Task: estimate the r2SCAN+U result for LaNiO₄ (P1̄).
Answer: maximum phonon frequency 893 1/cm, average phonon frequency 351 1/cm, ΘD from the first moment of the phonon DOS 673 K, width of the largest phonon bandgap 135 1/cm, vibrational zero-point energy 65.2 meV per atom and isochoric specific heat capacity (298 K) 0.440 J/g·K

Q: What does r2SCAN+rVV10 give for Al₄CaTe₇ (Pmn2₁)?
A: The maximum phonon frequency is 364 1/cm, the average phonon frequency is 162 1/cm, the ΘD from the first moment of the phonon DOS is 310 K, the width of the largest phonon bandgap is 87 1/cm, the vibrational zero-point energy is 30.1 meV per atom and the isochoric specific heat capacity (298 K) is 0.268 J/g·K.

Q: What does r2SCAN+rVV10 give for ordered FeTe₀.₂₅Se₀.₇₅ (Amm2) (remark: may be too low, without LO-TO splitting)?
A: The maximum phonon frequency is 278 1/cm.

Task: estimate the r2SCAN result for O₈P₂SnTi (P2₁/m).
Answer: maximum phonon frequency 1278 1/cm, highest LO phonon frequency at Γ 1278 1/cm, average phonon frequency 478 1/cm, ΘD from the first moment of the phonon DOS 918 K, width of the largest phonon bandgap 196 1/cm and vibrational zero-point energy 89.0 meV per atom

Q: What does r2SCAN give for BiO₃Y (Pnma)?
A: The maximum phonon frequency is 610 1/cm, the highest LO phonon frequency at Γ is 610 1/cm, the average phonon frequency is 269 1/cm, the ΘD from the first moment of the phonon DOS is 516 K, the width of the largest phonon bandgap is 9 1/cm and the vibrational zero-point energy is 50.0 meV per atom.

Task: estimate the r2SCAN+rVV10 result for Ba₂BrN (R3̄m).
Answer: maximum phonon frequency 411 1/cm, highest LO phonon frequency at Γ 411 1/cm, average phonon frequency 125 1/cm, ΘD from the first moment of the phonon DOS 239 K, width of the largest phonon bandgap 0 1/cm and vibrational zero-point energy 23.2 meV per atom

Task: estimate the r2SCAN result for tetragonal thulium pyrogermanate.
Answer: maximum phonon frequency 910 1/cm, highest LO phonon frequency at Γ 910 1/cm, average phonon frequency 377 1/cm, ΘD from the first moment of the phonon DOS 724 K, width of the largest phonon bandgap 120 1/cm and vibrational zero-point energy 70.1 meV per atom

Q: What does r2SCAN give for YNbO4 (P2/c)?
A: The maximum phonon frequency is 848 1/cm, the highest LO phonon frequency at Γ is 842 1/cm, the average phonon frequency is 370 1/cm, the ΘD from the first moment of the phonon DOS is 710 K, the width of the largest phonon bandgap is 0 1/cm and the vibrational zero-point energy is 68.8 meV per atom.

Task: estimate the r2SCAN+U result for Sr6Co5O15 (C2).
Answer: maximum phonon frequency 681 1/cm, average phonon frequency 343 1/cm, ΘD from the first moment of the phonon DOS 659 K, width of the largest phonon bandgap 0 1/cm, vibrational zero-point energy 63.9 meV per atom and isochoric specific heat capacity (298 K) 0.475 J/g·K

Task: estimate the r2SCAN+rVV10 result for rhodium tetrafluoride (P2₁/c) (remark: may be too low, without LO-TO splitting).
Answer: maximum phonon frequency 716 1/cm

Q: What does r2SCAN+rVV10 give for Cd₃S₂Te (Fdd2)?
A: The maximum phonon frequency is 294 1/cm, the highest LO phonon frequency at Γ is 294 1/cm, the average phonon frequency is 149 1/cm, the ΘD from the first moment of the phonon DOS is 285 K, the width of the largest phonon bandgap is 76 1/cm and the vibrational zero-point energy is 27.6 meV per atom.

Q: What does r2SCAN give for α-cristobalite beryllium fluoride?
A: The maximum phonon frequency is 994 1/cm, the highest LO phonon frequency at Γ is 994 1/cm, the average phonon frequency is 464 1/cm, the ΘD from the first moment of the phonon DOS is 890 K, the width of the largest phonon bandgap is 67 1/cm and the vibrational zero-point energy is 86.3 meV per atom.
Measurements on BeF2 (amorphous) find a Debye temperature of 390 K (low-temperature limit).